First-principles data

* TiOsIn₂ (F4̄3m, cubic): CAM-B3LYP calculated band gap 2.25 eV
* Cs₂Ag₂TiTe₄ (C222, orthorhombic): GGA-PBEsol (remark: doubtful) static permittivity 10.2
* Ta₃ZrW₂C₃ (P3m1, trigonal): GGA-PBEsol volume 13.6 Å³/atom
* Mg₂HgSSe₂ (P3m1, trigonal): HSE06 calculated band gap 1.57 eV
* CaF2-type PtAl₂, +3.38% shear strain between [001] and [110]: mBEEF calculated band gap 0.00 eV; vs measured: unstrained PtAl2 (Fm-3m): band gap 0 eV (a metal, no gap)
* RbKAuSb (P2₁/m, monoclinic), on the lattice of RbKAuAs: r²SCAN (remark: doubtful) mean electronic relative permittivity 7.110, long-wavelength refractive index (mean over directions) 2.666
* MnP-type IrSi (Pnma, orthorhombic): HSE06 (remark: doubtful: it includes the strain energy of another functional's geometry) energy of formation -0.86 eV/atom; vs measured: formation enthalpy -134 kJ/mol (298 K)
* HfRuIrAl (F4̄3m, cubic): GGA-PBEsol longitudinal speed of sound in a polycrystal 5.392 km/s, transverse speed of sound in a polycrystal 3.010 km/s, elastic Debye temperature 404.4 K